Task: estimate the PBEsol result for CaMg3Cu3 [P63/m].
Answer: density of states within about 0.4 eV of the Fermi level 0.374 states/eV per atom

Task: estimate the LDA result for In$_{Au}^{0}$ (10-fold site) in Au$_4$In$_2$Sb [#11] (28 atoms/cell).
Answer: density of states within about 0.4 eV of the Fermi level 0.398 states/eV per atom

Q: What does WC give for V$_{Pt}^{0}$ (site 3 of 3) in La$_2$Pt$_4$Ga$_3$Si [#21] (30 atoms/cell)?
A: The density of states within about 0.4 eV of the Fermi level is 0.568 states/eV per atom.

Task: estimate the r2SCAN+SOC result for Nb$_{Hf}^{0}$ in HfZr$_3$NbN$_5$ [#107] (50 atoms/cell) (remark: doubtful: the cells may differ in a second way, such as a distortion that only some of them made, so their differences needn't come from the stated change).
Answer: density of states within about 0.4 eV of the Fermi level 0.320 states/eV per atom

Q: What does PBEsol give for Ba3Ti2S7 [I4/mmm]?
A: The density of states within about 0.4 eV of the Fermi level is 0.265 states/eV per atom.

Task: estimate the PBEsol result for Ti substituting for Sn in IrSn [P-3m1] (1 in 18).
Answer: density of states within about 0.4 eV of the Fermi level 0.455 states/eV per atom

Task: estimate the PBEsol result for Ni substituting for Al in TiMo2Al [F-43m] (1 in 16).
Answer: density of states within about 0.4 eV of the Fermi level 0.825 states/eV per atom

Q: What does r2SCAN+SOC give for a neutral Ba interstitial in Ba4CaAl5Sn [P-6m2] (33-atom cell)?
A: The density of states within about 0.4 eV of the Fermi level is 0.326 states/eV per atom.

Task: estimate the r2SCAN result for V$_{Co}^{0}$ (site 1 of 2) in IrRhCoAl$_3$ [#25] (48 atoms/cell).
Answer: density of states within about 0.4 eV of the Fermi level 0.246 states/eV per atom, spin polarisation near the Fermi level 24.74 % and largest spin moment on one atom 0.826 μB

Task: estimate the optB88-vdW result for La substituting for Sr (15-fold site) in Sr3Ir2Ga4 [C2/m] (1 in 12).
Answer: density of states within about 0.4 eV of the Fermi level 0.595 states/eV per atom

Task: estimate the PBEsol result for Si$_{Mg}^{0}$ in Mg$_2$LaSi$_2$ [#123] (40 atoms/cell).
Answer: density of states within about 0.4 eV of the Fermi level 0.373 states/eV per atom

Q: What does HSE06 give for V$_{Ge}^{0}$ in ScZn$_2$Ge [#123] (32 atoms/cell)?
A: The density of states within about 0.4 eV of the Fermi level is 0.311 states/eV per atom.

Task: estimate the HSE06 result for Cu substituting for Ta (7-fold site) in Ta3B4 [Immm] (1 in 15).
Answer: density of states within about 0.4 eV of the Fermi level 0.176 states/eV per atom

Q: What does HSE06 give for Ti$_{V}$ in VWRh$_6$ [#187] (substituted fraction x = 1/6)?
A: The density of states within about 0.4 eV of the Fermi level is 0.509 states/eV per atom.

Q: What does BEEF-vdW give for Co substituting for Ni in MoNiAl10 [R-3] (1 in 4)?
A: The density of states within about 0.4 eV of the Fermi level is 0.495 states/eV per atom.

Task: estimate the PBEsol result for Ca substituting for Na in NaLi2CrO4 [I-42m] (1 in 4).
Answer: density of states within about 0.4 eV of the Fermi level 0.318 states/eV per atom, spin polarisation near the Fermi level 99.85 %, net spin moment of the cell 5 μB and largest spin moment on one atom 1.021 μB

Q: What does PBEsol give for Cu$_{Rh}^{0}$ (site 2 of 5) in Rh$_{14}$CuAl [#123] (32 atoms/cell)?
A: The density of states within about 0.4 eV of the Fermi level is 1.316 states/eV per atom.

Task: estimate the r2SCAN-L result for PtHg$_4$Cu$_3$ [#47].
Answer: density of states within about 0.4 eV of the Fermi level 0.297 states/eV per atom

Task: estimate the HSE06 result for Ba$_2$SrPt$_7$B$_2$ [#12].
Answer: density of states within about 0.4 eV of the Fermi level 0.185 states/eV per atom

Q: What does LDA give for Ga$_{In}$ in Pd$_7$In [#225] (substituted fraction x = 1/4)?
A: The density of states within about 0.4 eV of the Fermi level is 1.207 states/eV per atom.

Q: What does BEEF-vdW give for Pb substituting for In in Pd3Cu3In2 [Pmmm] (1 in 8)?
A: The density of states within about 0.4 eV of the Fermi level is 0.360 states/eV per atom.

Task: estimate the r2SCAN result for Ca$_2$MgAg$_3$Al$_4$ [#115].
Answer: density of states within about 0.4 eV of the Fermi level 0.475 states/eV per atom

Q: What does PBEsol give for S$_{P}$ (site 2 of 3) in In$_6$N$_2$P$_3$Sb [#6] (substituted fraction x = 1/6)?
A: The density of states within about 0.4 eV of the Fermi level is 0.181 states/eV per atom.

Q: What does BEEF-vdW give for NpP [Fm-3m]?
A: The density of states within about 0.4 eV of the Fermi level is 2.547 states/eV per atom, the spin polarisation near the Fermi level is 88.29 % and the largest spin moment on one atom is 3.595 μB.
In the lab, it shows an ordered moment of 2.3 μB (NaCl type, for Np, larger of two moments in 3+3- structure).